Within r²SCAN+rVV10, Rh₂Mo [#71] is found to have a formation energy of -0.2 eV per atom.